α-quartz SiO2(0001) with 9.7 F per nm², etch step (*O)SiF3 + HF(g) + HF(g) → *OH + HF(g) + SiF4(g) (HF breaking the last Si-O back bond, with a second HF as the proton's relay; once the site has reacted with 1 HF), 1.44 nm² cell by r2SCAN+rVV10 -> outward surface dipole change per cell from before to after the step, with any gas-phase product removed 0.14 e Å
Si(110), with one H on each top Si atom, etch step F2(g) → F (on a further H) + F (on the site's neighbour Si), with the surface's Si-H parted, which frees HF (the first reaction of F2 near the Si-Si chain bond of (*Si)(*SiH)2SiF), 1.25 nm² cell by r2SCAN+rVV10 -> change in outward dipole moment per cell from the initial surface to the adsorbed products -0.31 e Å
Si0.5Ge0.5(100)-(2×1), with one H on each dimer atom, etch step (*Ge)(*GeH)(*Si)SiH + H(g) → (*GeH)(*Si)SiH2 + *Ge• (H• breaking the Si-Ge back bond, from the Si side), at a site with one Si that starts bonded to H at 1.49, Si at 2.36, Ge at 2.40 and Ge at 2.45 Å, whose 2.40 Å bond breaks, 1.22 nm² cell by r2SCAN+rVV10 (remark: one random arrangement of the alloy) -> change in outward dipole moment per cell from the initial surface to the adsorbed products -0.04 e Å
β-Si₃N₄(0001) with 6.0 × 10¹⁴ NH₂/cm² and 6.0 × 10¹⁴ NH/cm², etch step (*N)2(*NH)Si(CH3) + HF(g) → (*N)2SiF(CH3)···*NH2 (HF adding across the Si-N back bond (to *NH)), 1.50 nm² surface cell by r2SCAN+rVV10 -> change in outward dipole moment per cell from the initial surface to the adsorbed products -0.12 e Å
bare wurtzite ZnO(10-10), etch step *Zn + *OH + HCl(g) → *Zn-Cl + H2O(g) (HCl turning OH into H2O; once the site has reacted with 1 HCl), 1.34 nm² cell by r2SCAN+rVV10 -> outward surface dipole change per cell from before to after the step, with any gas-phase product removed -0.13 e Å
(2 × 2) reconstruction of H-covered GaP(001), reaction GaCl(g) → GaCl* (adsorption of a growth species), one H on each dimer, 1.18 nm² cell by r2SCAN+rVV10 -> change in the cell's outward dipole (with the molecule adsorbed, from the slab before adsorption) -0.07 e Å
bare (100)-oriented MgO substrate, etch step Cl2(g) → Cl (on 1 Mg) + Cl (on 1 O) (Cl2 breaking its Cl-Cl bond), 1.41 nm² surface cell by r2SCAN+rVV10 -> change in outward dipole moment per cell from the initial surface to the adsorbed products -0.93 e Å
H-terminated 4H-SiC(000-1), neutral P atom on C's site, 0.98 nm² supercell by r2SCAN+rVV10 (remark: a state is metallic, and so sensitive to the k-mesh) -> change in the cell's outward dipole (with P in the third atomic layer, from the slab with P in the fifth atomic layer) 0.17 e Å
unterminated a-InGaZnO₄ slab, etch step CF4(g) → CF3 (on 1 O) + F (on 1 Ga and 1 Zn) (CF4 breaking its C-F bond), 1.16 nm² surface cell by r2SCAN+rVV10 (remark: one patch of a glass that a learned potential made) -> change in outward dipole moment per cell from the initial surface to the adsorbed products 0.01 e Å
AlN(0001), with OH on three in four of the top Al atoms and H2O on the rest, etch step *Al + *OH + HF(g) + NH3(g) → *Al-F + H2O(g) + NH3(g) (HF turning OH into H2O, with NH3 as the proton's relay), 1.00 nm² cell by r2SCAN+rVV10 (remark: other bonds change too; the polar slab has an unscreened field; the surface is metastable, as it has a lower form) -> outward surface dipole change per cell from before to after the step, with any gas-phase product removed -0.03 e Å
H/Ge(100)-(2×1) with H-Ge-Ge-H dimers, etch step (*Ge)2(*GeH)GeH + HF(g) → (*Ge)2GeHF + *GeH2 (HF breaking the Ge-Ge dimer bond), 1.28 nm² surface cell by r2SCAN+rVV10 -> change in the slab's outward dipole per simulation cell on going from the unreacted surface to the saddle point -0.15 e Å, Hirshfeld atomic charge q(F) of the reacting atom at the TS -0.15 e, Hirshfeld atomic charge q(H) of the reacting atom at the TS 0.09 e, change in outward dipole moment per cell from the initial surface to the adsorbed products -0.18 e Å
4H-SiC(0001), with one H on each top Si atom, etch step (*C)3SiH + F(g) → (*C)3Si• + HF(g) (F• taking H), 0.98 nm² cell by r2SCAN+rVV10 (remark: on the hexagonally stacked one of this polytype's two terraces) -> outward surface dipole change per cell from before to after the step, with any gas-phase product removed -0.01 e Å
NH₂- and H-covered (10-10) face of GaN (one NH₂ on each topmost gallium, one H on each topmost nitrogen), etch step *NH + HCl(g) → Cl (on 1 Ga) + *NH-H (HCl splitting its H-Cl bond), 0.99 nm² surface cell by r2SCAN+rVV10 (remark: the saddle covers only a later part of the step) -> change in the slab's outward dipole per simulation cell on going from the unreacted surface to the saddle point -0.39 e Å
chlorinated α-Al₂O₃(0001) surface with 5.1 terminal Cl/nm² and 5.1 bridging OH/nm², etch step *AlCl + *O + HF(g) + H2O(g) → *AlCl-F + *O-H + H2O(g) (HF splitting its H-F bond over AlCl and O, with H2O as the proton's relay), 1.37 nm² surface cell by r2SCAN+rVV10 -> outward surface dipole change per cell from before to after the step, with any gas-phase product removed -0.07 e Å
amorphous Si₂N₂O terminated with 1.7 NH₂, 3.4 OH and 3.4 NH groups per nm², etch step (*NH)2(*O)SiF + HCl(g) → (*NH)(*O)SiClF + *NH2 (HCl breaking the Si-N back bond), Si site with initial bond lengths Si–F 1.59 Å, Si–O 1.64 Å, Si–N 1.69 and 1.71 Å, 1.71 Å bond cleaved, 1.18 nm² cell by r2SCAN+rVV10 (remark: its edge-sharing tetrahedra may be unusually reactive; one patch of a glass that a learned potential made; one site of one small amorphous model; the surface is metastable, as it has a lower form) -> change in outward dipole moment per cell from the initial surface to the adsorbed products -0.01 e Å